PbFe2SnO6 (Fm-3m) | AM05 | total magnetic moment per atom 0.66 Bohr magnetons per atom
AlNi₂Fe₆Lu₃ (P6₃/mmc) | PBE | maximum local spin moment 2.010 μB
Nb2CSi (R-3m) | PET-OMAD-S (machine-learned potential) | minimum optical phonon frequency ω_min at the Γ point (imaginary modes negative) 150.3 cm⁻¹
InAlAsSb (R3m) | PBE | cell length a 4.395 Å | c-axis lattice parameter 21.41 Å | D_calc 4.709 g/cm³ | mean nearest-neighbour (NN) spacing 2.585 Å